{"formula": "monoclinic Ba2Au2Sn", "sg": "C2/c", "xc": "DFT (r2SCAN)", "L*": 77, "redness (a*)": 2, "b* value": 7, "CIELAB chroma": 7}
{"formula": "tetragonal Y2Pd9Ag", "sg": "P4/mmm", "xc": "DFT (r2SCAN)", "L*": 75, "redness (a*)": -1, "b* value": -6, "CIELAB chroma": 6}
{"formula": "tetragonal Nb5Mo4Zn", "sg": "P4/mmm", "xc": "DFT (r2SCAN)", "L*": 82, "redness (a*)": 2, "b* value": 3, "CIELAB chroma": 3}
{"formula": "cubic ScCoNiGa", "sg": "F-43m", "xc": "DFT (r2SCAN)", "L*": 77, "redness (a*)": -4, "b* value": 7, "CIELAB chroma": 8}
{"formula": "NiPt2Au", "sg": "P4mm", "xc": "DFT (r2SCAN)", "L*": 86, "redness (a*)": 1, "b* value": 6, "CIELAB chroma": 6}
{"formula": "monoclinic Mg5Ir4Sn", "sg": "C2/m", "xc": "DFT (r2SCAN)", "L*": 80, "redness (a*)": 2, "b* value": 7, "CIELAB chroma": 7}
{"formula": "tetragonal PdPt5", "sg": "P4/mmm", "xc": "DFT (r2SCAN)", "L*": 90, "redness (a*)": 0.00, "b* value": 4, "CIELAB chroma": 4}
{"formula": "CaNiIr2Ga4", "sg": "R-3m", "xc": "DFT (r2SCAN)", "L*": 79, "redness (a*)": 2, "b* value": 9, "CIELAB chroma": 9}